With PBEsol, we obtain for Ge located at the Σ5 (001) twist grain boundary of bcc Mo (one segregated atom for every 0.99 nm² of boundary) (remark: the same calculation in r2SCAN missed its lab check) a lowest segregation energy, referenced to a substitutional site in bulk Mo (negative values favour segregation) of -0.80 eV.